Calculated properties

alpha-Al2O3 [R-3c], interstitial N, charge +2, spin 1/2, about C1 symmetry, nucleus: Al with 6 O at 1.81 to 2.03 Å, 2.55 Å from the atom with the most spin
functional: HSE
remark: a lower, rearranged state exists; the isotropic part lacks core polarization
isotropic ²⁷Al HFCC: 27.7 MHz
²⁷Al anisotropic hyperfine constant b (A∥ = a + 2b): 2.68 MHz

AlN, N monovacancy paired with a H interstitial, charge -1, spin 1/2, about C1 symmetry, nucleus: Al with 3 N at 1.90 to 1.94 Å, 3.07 Å from the atom with the most spin
functional: r²SCAN on HSE06 geometries
remark: the isotropic part lacks core polarization
isotropic ²⁷Al HFCC: 195 MHz
²⁷Al anisotropic hyperfine constant b (A∥ = a + 2b): 16.7 MHz